{"compound": "F/SiO₂(0001) (α-quartz, F coverage 9.7 nm⁻²)", "system": "etch step (*O)SiF3 + CF2(g) → SiF3-CF2-*O (CF2 inserting into the Si-O back bond; once the site has reacted with 1 HF), 1.44 nm² cell", "method": "r2SCAN+rVV10", "remark": "one edge is a state of the slab's back", "calculated gap of the thin slab with its surface states (before the step) [eV]": 6.56, "calculated gap of the thin slab with its surface states (at the transition state) [eV]": 5.62, "calculated gap of the thin slab with its surface states (with the products adsorbed) [eV]": 6.25}
{"compound": "2×1-reconstructed Si(001) with all other surface sites terminated by Cl", "system": "reaction Br* + H* → HBr(g) (recombinative desorption) at the two atoms of one dimer (Si-Br and Si-H), 2.36 nm² cell", "method": "HSE06-D3(BJ)//r2SCAN+rVV10", "remark": "its k-points omit Γ, so the gap may be too wide", "calculated gap of the thin slab with its surface states (before the step) [eV]": 2.29, "highest occupied level of the slab (before the step, relative to vacuum) [eV]": -6.65, "lowest unoccupied level of the slab (before the step, relative to vacuum) [eV]": -4.36, "calculated gap of the thin slab with its surface states (after the step, with any gaseous product gone) [eV]": 1.55, "highest occupied level of the slab (after the step, with any gaseous product gone, relative to vacuum) [eV]": -6.30, "lowest unoccupied level of the slab (after the step, with any gaseous product gone, relative to vacuum) [eV]": -4.75}